Simulation summary

Y₂Hf₂O₅Se₂ (space group No. 139) was studied in r²SCAN+rVV10, where its ρ_calc equals 6.83 g/cm^3, its decomposition energy ΔEd (compound minus competing phases) equals 44 meV per atom and its E_coh per atom equals 7.14 eV per atom.

Within PBEsol, La₃Ru₈B₆ (space group No. 69) is found to have a ΔHf of -0.4 eV per atom.

ZrAsTe (space group No. 71) was studied in r2SCAN, where its net spin moment equals 0.0 μB/atom.

ullmannite nickel antimony sulfide was studied in r2SCAN, where its net spin moment equals 0.0 μB/atom.

PbMg₁₅Ta₈N₂₄ (space group No. 1) was studied in r²SCANh, where its V/N equals 13 Å^3/atom.

wolframite indium tantalate was studied in r2SCAN, where its static εr equals 17.

Y6MgFe2 (space group Immm) was studied in r2SCAN, where its ρ_calc equals 4.60 g/cm^3, its decomposition energy ΔEd (compound minus competing phases) equals 58 meV per atom, its E_coh per atom equals 3.95 eV per atom and its Fermi-level density of states equals 0.98 per eV per atom.

Ta₃Ga₂N (space group No. 213) was studied in r²SCAN+rVV10, where its net spin moment equals 0.0 μB/atom.

a (111)-oriented TiSi2-type titanium digermanide surface was studied in LDA, where its work function Φ equals 4.6 eV.

Within r2SCAN, Zr₃InC (space group No. 221) is found to have a ρ_calc of 6.98 g/cm^3, a decomposition energy ΔEd (compound minus competing phases) of 36 meV per atom, an E_coh per atom of 6.06 eV per atom and a Fermi-level density of states of 0.45 per eV per atom.

a (100)-oriented Ag₂CdGeSe₂S₂ surface (space group No. 5) was studied in band alignment in G0W0 (on r²SCAN's bands), where its quasiparticle ionisation energy (IE) from G_0W_0 equals 5.97 eV and its depth of the G0W0 conduction band minimum below the vacuum level at the most stable surface equals 4.62 eV.

Within revTPSS, Ti7W8 (space group P42/mnm) is found to have a ΔHf of 0.0 eV per atom.